Within DFT-r2SCAN, glassy Ge₂₈Se₅₃S₁₉ (remark: a learned potential made the glass) is found to have a static relative permittivity of 7.139.

amorphous Ge30As5Se65 was studied in DFT-r2SCAN (remark: a learned potential made the glass), where its static relative permittivity equals 9.106.

Within DFT-r2SCAN, glassy 67ZrO₂–33TiO₂ (mol%) (remark: a learned potential made the glass) is found to have a static relative permittivity of 25.392.

glassy B₃₇N₃₂H₃₁ (2.405 g/cc) was studied in DFT-r2SCAN (remark: a learned potential made the glass), where its static relative permittivity equals 7.020.

Within DFT-r2SCAN, glassy 43.9Ta₂O₅–11.5SiO₂–44.6TeO₂ (mol%) (remark: a learned potential made the glass) is found to have a static relative permittivity of 16.898.

Within DFT-r2SCAN, glassy 77.3HfO₂–22.7Al₂O₃ (mol%) (remark: a learned potential made the glass) is found to have a static relative permittivity of 15.632.

Within DFT-r2SCAN, glassy 58.5Ta₂O₅–30.5BaO–11Bi₂O₃ (mol%) (remark: a learned potential made the glass) is found to have a static relative permittivity of 18.896.

glassy 72.6SnO₂–11.7In₂O₃–15.6ZnO (mol%) was studied in DFT-r2SCAN (remark: a learned potential made the glass), where its static relative permittivity equals 14.436.